Calculated properties

r2SCAN + T-matrix and Boltzmann transport predicts that a phosphorus interstitial defect in 4H-carborundum (4H polytype, charge +1, no free-carrier scattering, 1e20 defects/cm³, averaged over directions) (remark: this method missed its lab check on dopants that give free carriers; the defect's scattering is probably a little low) has a reduction of the lattice thermal conductivity at 300 K of 63 % and an added thermal resistivity at 300 K of 4.0 m K/kW.

HSE06 (partly with r2SCAN force constants) + T-matrix and Boltzmann transport predicts that an aluminum interstitial defect in diamond-cubic germanium (charge +1, no free-carrier scattering, 1e20 defects/cm³) (remark: the same calculation in r2SCAN missed its lab check on dopants that give free carriers; from a small supercell, whose images affect the defect strongly) has a reduction of the lattice thermal conductivity at 300 K of 31 % and an added thermal resistivity at 300 K of 6.9 m K/kW.